Calculated properties

BaCuSnSb (space group Cmcm, no. 63) by r2SCAN+rVV10 -> resistivity times mean free path along worst axis 79.9 ×10⁻¹⁶ Ω m²
Rb4U3O8(AsO4)2 (space group P21/m, no. 11) by r2SCAN shifted to the HSE06 gap+SOC -> refractive index at long wavelengths 1.79, electronic permittivity 3.22, refractive index at 589 nm 1.83, birefringence at long wavelengths 0.053, birefringence at 589 nm 0.034, Abbe number 25
Na4HgI4 (space group I4/m, no. 87) by r2SCAN+rVV10 -> energy above hull 104 meV/atom, cohesive energy 2.44 eV/atom, density 4.11 g/cm³, formation energy with spin-orbit coupling -1.182 eV/atom
Y3ZrN4 (space group Cmmm, no. 65) by r²SCAN -> shear modulus 144 GPa, Young's modulus 345 GPa, Poisson ratio 0.20, density 6.21 g/cm³, hydrostatic bulk modulus 193 GPa, universal anisotropy index 0.01